* Cu2GeTeS2 [Cc]: DFT-r2SCAN incompressibility 69 GPa